Simulation summary

Q: What does DFT (r2SCAN) give for an O atom (neighbours Ga at 1.88 Å (which has 4 O), Ga at 1.91 Å (4 O), Zn at 2.13 Å (4 O), Zn at 2.28 Å (4 O); 2.75 Å from the defect) at interstitial H (charge -1; as H on metal; nearest metals Zn at 1.6 Å, Ga at 2.6 Å, Zn at 2.6 Å, Zn at 3.0 Å and Ga at 3.1 Å) in amorphous gallium zinc oxide with an atomic Ga:Zn ratio of 1:1 (remark: such values missed their lab check; a learned potential made the glass; usually not the lowest form at this charge; the sign means little, as η is near 1)?
A: The oxygen-17 quadrupolar coupling C_Q is -3.51 MHz and the EFG asymmetry parameter η is 0.95.

Task: estimate the transition-state theory on optB88-vdW//r2SCAN+rVV10 result for the reaction O-H* + Hf(MeCp)2Me(OMe) → O-Hf(MeCp)2(OMe)* + CH4 (Hf(MeCp)2Me(OMe) = methoxo(methyl)bis(methylcyclopentadienyl)hafnium) at a full inhibitor layer of trimethoxy(propyl)silane (bound by Si(nPr)(OMe)3 + H* → SiC5H13O2* + CH4O; 2.5 per nm²), less one molecule per cell, on non-crystalline HfO2 with 6.7 surface OH groups per square nanometer (in-plane cell area 1.19 nm², pressure of the gas 10 Pa) (remark: not checked against measurements; a spectator ligand has slipped on or left its metal; one patch of a glass that a learned potential made; with estimated vibrations).
Answer: log10 of the rate constant from the adsorbed state in s⁻¹ at 250 °C -7.5